Computed values

[AM05] CaAl2Te4 in I422: electron effective mass m* = 0.29 m₀
[PBEsol] InGa2Al3As6 in P3m1, [11-20] axis strained uniaxially by +0.8%: electron effective mass m* = 0.08 m₀
[SCAN] YVO4 in I41/amd, +2% biaxial strain in the (100) plane: electron effective mass m* = 1.18 m₀
[HSE06] BaBiSbO6 in P312, in the unit cell of BaBiAsO6: electron effective mass m* = 0.50 m₀
[GFN1-xTB (tight binding)] α-Si3N4: electron effective mass m* = 0.89 m₀; vs expt.: Si3N4 (amorphous): electron mass = 0.5 m_e (film, approximate value)
[HSE06] OsP4 in C2221: electron effective mass m* = 0.33 m₀
[PBEsol] Sc2In2GaN5 in R3m, pressure: 20 GPa: electron effective mass m* = 0.52 m₀
[TASK] Ga2STe2 in Imm2, biaxial ε_∥ = -1.5%, (100) plane: electron effective mass m* = 0.32 m₀
[HSE06+D3] monoclinic benzene (C6H6) in P21/c: electron effective mass m* = 1.44 m₀
[LDA] Al3InS4F4 in P3m1: electron effective mass m* = 0.32 m₀
[vdW-DF2] Cs2PdF3Br in Amm2 (remark: doubtful: it relaxed to a cell whose proportions differ from the given one's by over 8%): electron effective mass m* = 1.66 m₀
[r2SCAN+D3(BJ)] C4H4I2HgN2 in C2/c, on the lattice of C4H4Br2HgN2: electron effective mass m* = 1.32 m₀
[PBEsol] PbCdSn2SeS3 in Cm (remark: doubtful: the gap is so narrow that the bands may be inverted): electron effective mass m* = 0.21 m₀
[r2SCAN] CuTiO3 in P-1: electron effective mass m* = 2.35 m₀
[LAK] HfGeO4 in Cmmm: electron effective mass m* = 0.37 m₀
[r2SCAN+D3(BJ)] Sb4SSe3Te2 in R3m, biaxial ε_∥ = -2%, (0001) plane (remark: doubtful): electron effective mass m* = 0.16 m₀
[r2SCAN] Mg2Cd2ZnS5 in P1, P1 chemical order, 60% hetero-pairs: electron effective mass m* = 0.23 m₀
[MS1] CaTe2O5 in C2/c: electron effective mass m* = 0.92 m₀
[r2SCAN] SrMoS4 in I41/amd, biaxial ε_∥ = +4.5%, (001) plane: electron effective mass m* = 0.66 m₀
[TASK] CsSbTe2 in R3m: electron effective mass m* = 0.20 m₀
[HSE06] LiBaSrO6At in F-43m: electron effective mass m* = 0.54 m₀
[rev-vdW-DF2] WSe2 in P-6m2, shear strain of +1.8% between the [11-20] and [1-100] directions (remark: doubtful): electron effective mass m* = 0.51 m₀
[AM05] HfZr3O8 in C2/m, in the unit cell of HfTi3O8 (remark: doubtful: a control may not isolate what it is meant to, or may not be quite as described): electron effective mass m* = 0.64 m₀
[rev-vdW-DF2] La2WO6 in Pmn21, -1.5% biaxial strain in the (001) plane: electron effective mass m* = 1.40 m₀
[r2SCAN] Ba3MgTa2Se9 in P-3m1 (remark: doubtful: the gap is so narrow that the bands may be inverted): electron effective mass m* = 0.23 m₀
[BEEF-vdW] CsYMnCl6 in P-31m: electron effective mass m* = 3.16 m₀
[HSE06] BaHOBr in P63mc: electron effective mass m* = 0.37 m₀
[PBEsol] Pb5MgSe3S3 in P4/mmm (remark: doubtful: the gap is so narrow that the bands may be inverted): electron effective mass m* = 0.21 m₀
[GLLB-SC] Sr2CaB2Se6 in C2/m: electron effective mass m* = 0.93 m₀
[r2SCAN] Mg2VO3 in Immm, +2% uniaxial strain along [010]: electron effective mass m* = 0.38 m₀
[r2SCAN] Zn4AtI7 in Cm (remark: doubtful): electron effective mass m* = 0.40 m₀
[r2SCAN+D3(BJ)] BiN2F5 in Immm: electron effective mass m* = 1.50 m₀